DFT results

## B12Zr [Fm-3m, No. 225]
PBEsol results
modulus of rigidity: 209 GPa
tensile modulus: 487 GPa